Calculated properties

K2PbGeO4 (space group Pmn21) by HSE06 -> calculated Eg 4.4 eV